Calculated properties

crystal & functional & remark & result \\
\hline
film of ZnGeP$_{2}$(100) on YTaO$_{4}$(001) & r²SCAN+rVV10 & - & ideal work of separation 0.92 J/m^2; shortest nearest-neighbour distance across the interface 1.91 Å; interfacial dipole energy 0.15 eV \\
film of HfIr$_{3}$(110) on TaB(010) & r²SCAN+rVV10 & - & ideal work of separation 5.91 J/m^2; shortest nearest-neighbour distance across the interface 2.38 Å; contact potential difference (CPD) 0.37 eV \\
film of Cu(110) on LaTaO$_{4}$(001) & r²SCAN+rVV10 & this method failed a lab check: work of separation & ideal work of separation 1.00 J/m^2 \\
I4/mmm In(101) on I-42d CdGeAs2(101) & r²SCAN+rVV10 & this method failed a lab check: work of separation & ideal work of separation 0.85 J/m^2 \\
film of Ba$_{2}$ZnAs$_{2}$(010) on Zr$_{3}$GeO$_{8}$(101) & r²SCAN+rVV10 & - & ideal work of separation 1.39 J/m^2; shortest nearest-neighbour distance across the interface 2.47 Å; interfacial dipole energy -0.83 eV \\
film of LuNbO$_{4}$(110) on Ag$_{2}$SiS$_{3}$(001) & r²SCAN+rVV10 & - & ideal work of separation 0.78 J/m^2; shortest nearest-neighbour distance across the interface 2.32 Å; interfacial dipole energy -1.13 eV \\
film of AuSn$_{4}$(010) on Ti$_{2}$AlC(0001) & r²SCAN+rVV10 & - & ideal work of separation 3.40 J/m^2; shortest nearest-neighbour distance across the interface 2.80 Å; contact potential difference (CPD) -0.62 eV \\
film of MoO$_{3}$(100) on cubic ZrO$_{2}$(110) & r²SCAN+rVV10 & - & ideal work of separation 0.70 J/m^2; shortest nearest-neighbour distance across the interface 2.25 Å; interfacial dipole energy 1.12 eV \\
Cr(110)–Ti-ended Ti$_{2}$SC(0001) interface & r²SCAN+rVV10 & - & ideal work of separation 4.55 J/m^2; adhesion energy W$_{ad}$ (capped at twice the metal's surface energy) 4.55 J/m^2; equilibrium wetting angle θ$_{eq}$ 63 °; interfacial distance 2.42 Å \\
Pt(111)–PtCoO$_{2}$(01$\bar{1}$2) interface & r²SCAN+rVV10 & - & ideal work of separation 2.37 J/m^2; adhesion energy W$_{ad}$ (capped at twice the metal's surface energy) 2.37 J/m^2; equilibrium wetting angle θ$_{eq}$ 83 °; interfacial distance 1.90 Å \\
film of Ni$_{2}$Ge(101) on CuPN$_{2}$(100) & r²SCAN+rVV10 & this method failed a lab check: work of separation & ideal work of separation 2.55 J/m^2 \\
film of LaSb(100) on V$_{2}$B$_{3}$(010) & r²SCAN+rVV10 & - & ideal work of separation 2.10 J/m^2; shortest nearest-neighbour distance across the interface 2.48 Å; contact potential difference (CPD) -0.17 eV \\